Calculations on La3Rh2In3 in P-62m with PBEsol yield a lowest zone-centre optic mode frequency (negative when imaginary) of 60.21 cm⁻¹.